First-principles data

| crystal | system | method | remark | result |
|---|---|---|---|---|
| baddeleyite-type HfO₂ (111) with a K (110) overlayer | - | r2SCAN+rVV10 with HSE06 band edges | - | n-SBH 0.49 eV |
| P42/mnm MgF2(100) on F-43m HfPdSn(110) | - | r2SCAN+rVV10 with HSE06 band edges | - | valence band offset (MgF₂ relative to HfPdSn) -6.56 eV; conduction band offset (MgF₂ relative to HfPdSn) 2.49 eV |
| F_i at the Ge/Si(001) heterointerface | 0.84×10¹⁴/cm² | r²SCAN | - | E(impurity at interface) − E(impurity in bulk Si) -0.30 eV; E(impurity at interface) − E(impurity in bulk Ge) -0.04 eV |
| CsAgO (110)/Ga₂AsP (100) [zincblende (110)] | - | r2SCAN+rVV10 | - | work of separation 0.36 J/m^2; shortest interatomic distance across the interface 2.77 Å; interface dipole -1.94 eV |
| amorphous SiO2/largely crystalline HfO2 with an oxide layer of Pr, at 3.6×10¹⁴ cations/cm² | - | r²SCAN | a learned potential made the glass; this method failed its lab check | gate threshold voltage shift -0.309 V; thickness gain 1.392 Å; per-cation energy referenced to the corresponding crystalline oxide -0.691 eV |
| ZnV₂O₆ (201)/SiS₂ (100) | - | r2SCAN+rVV10 | - | work of separation 0.24 J/m^2; shortest interatomic distance across the interface 1.73 Å; interface dipole 0.32 eV |
| cubic LaAlO₃ (110)/GeSb₂Te₄ (0001) | - | r2SCAN+rVV10 | - | work of separation 0.37 J/m^2; shortest interatomic distance across the interface 3.18 Å; interface dipole 0.08 eV |
| AlSb (110) deposited on InP (110) | - | r2SCAN+rVV10 with HSE06 band edges | - | valence band offset (AlSb relative to InP) 0.74 eV; conduction band offset (AlSb relative to InP) 0.91 eV |
| HfSe₃ (001) deposited on SiSe₂ (110) | - | r2SCAN+rVV10 with HSE06 band edges | - | valence band offset (HfSe₃ relative to SiSe₂) 0.53 eV; conduction band offset (HfSe₃ relative to SiSe₂) -1.30 eV |
| a-Ge₀.₉Si₀.₁O₁.₇₁N₀.₁₉ on top of GaN | - | dielectric-dependent PBE0 | a learned potential made the glass | theoretical insulator bandgap Eg 6.132 eV |
| NiGe (001) on Li₂Se (111) | - | r2SCAN+rVV10 with HSE06 band edges | this method failed a lab check: a barrier's change between two metals on one substrate | n-SBH 1.95 eV; p-SBH 1.72 eV |
| Mo₃Ga/InP (110) contact | - | r2SCAN with HSE06 band edges | this method failed its lab check | n-SBH 0.42 eV; p-SBH 0.91 eV |
| crystalline HfVN₂/a-ZrO₂ gate stack, with 4.5 O/nm² at the interface | - | r²SCAN | a learned potential made the glass | Φm,vac (separated metal slab) 5.755 eV |
| W₂C (101) on MgI₂ (0001) | - | r2SCAN+rVV10 with HSE06 band edges | this method failed a lab check: a barrier's change between two metals on one substrate | n-SBH 0.69 eV; p-SBH 3.45 eV |
| MgI₂ (2L) | - | r2SCAN+rVV10 | this method failed a lab check: normal stiffness | normal stiffness per unit area 32.5 GPa/nm |
| HfNi2Ga on ZnO(10-10) | - | r2SCAN with HSE06 band edges | this method failed its lab check | n-SBH -0.26 eV; p-SBH 2.76 eV |